At the DFT-r2SCAN level, W (bcc) sigma-5 (310)[001] symmetric tilt boundary containing Ta (most stable site, solute coverage of 1 atom per 0.79 nm²) shows a nearest W neighbor distance of the Ta solute of 2.71 Å, a QTAIM charge of the Ta solute of 0.82 e and a site volume of the Ta solute from Voronoi tessellation of 18.4 Å³.